Computed values

| Crystal | Case | Method | Remark | Result |
|---|---|---|---|---|
| gas-phase reaction e + GeHFCl → GeFCl + H⁺ + 2e | - | CCSD(T)//ωB97X-D3(BJ) | not checked against measurements | reaction threshold energy from thermochemistry at 0 K 14.76 eV |
| short-circuited capacitor of tetragonal P4mm BaTiO$_{3}$(001) with TiN(001) electrodes | 16 cation planes thick, ending in TiO2 below and BaO above, rock-salt TiN strained to fit the film, abrupt single-domain model, at the bottom electrode | LDA on r2SCAN+rVV10 geometries | the same calculation in r2SCAN+rVV10 missed its lab check; the electrode is strained by up to 6.1%; carriers spilled into the film in r2SCAN+rVV10, so barriers and fields reflect a pinned band edge, not the interface; rough, as the potential in the film isn't linear; includes any change in the interface's bonding | ferroelectric modulation of the electron barrier height (polarisation away from minus towards the electrode) 0.04 eV |